[r2SCAN+rVV10] Ir (111), bare, full inhibitor layer of (dimethylamino)trimethylsilane (bound by SiMe3(NMe2) → SiC5H14N* + ½ H2), 1.59 nm² cell, 1.9 molecules per nm²: mean C-Ir bond length to the surface = 2.11 angstrom, mean N-Ir bond length to the surface = 2.27 angstrom, Bader charge of the largest adsorbed moiety of a molecule, averaged over the molecules = -0.09 e, Δμ per cell vs. the uninhibited surface (positive for positive end outward) = 1.86 e Å